Calculated properties

When gaseous Co(EtCp)2 (name: bis(ethylcyclopentadienyl)cobalt) is calculated with ωB97X-D3(BJ), the shortest Co-C distance (center to ligand) is 2.082 Å, the longest Co-C distance (center to ligand) is 2.140 Å and the EtCp-Co-EtCp angle is 179 degrees.
We ran ωB97X-D3(BJ) on gaseous CoCp(CO)⁺ (quartet, cation of: carbonyl(cyclopentadienyl)cobalt) (remark: a ground state's spin is unsure) and found that its shortest Co-C distance (center to ligand) is 2.010 Å, its longest Co-C distance (center to ligand) is 2.240 Å and its C-Co-Cp angle is 139 degrees.
When gaseous Co(CO)2(NO)(N2)⁻ (doublet, in loosely held pieces, anion of: dicarbonyl(dinitrogen)(nitrosyl)cobalt) is calculated with ωB97X-D3(BJ), the shortest Co-C distance is 1.755 Å and the shortest Co-N distance is 1.709 Å.
We ran ωB97X-D3(BJ) on gaseous Co(C2Me2)(CO)(NO)⁺ (doublet, cation of: (2-butyne)(carbonyl)(nitrosyl)cobalt) and found that its shortest Co-C distance (center to ligand) is 1.977 Å, its longest Co-C distance (center to ligand) is 2.122 Å, its Co-N distance is 1.819 Å, its C-Co-C2Me2 angle is 129 degrees, its C-Co-N angle is 102 degrees and its C2Me2-Co-N angle is 128 degrees.
We ran ωB97X-D3(BJ) on gaseous CoCp(CO)(PH3)⁻ (doublet, anion of: carbonyl(cyclopentadienyl)(phosphine)cobalt) and found that its shortest Co-C distance (center to ligand) is 1.766 Å, its longest Co-C distance (center to ligand) is 2.297 Å, its Co-P distance is 2.170 Å, its C-Co-Cp angle is 138 degrees, its C-Co-P angle is 95 degrees and its Cp-Co-P angle is 127 degrees.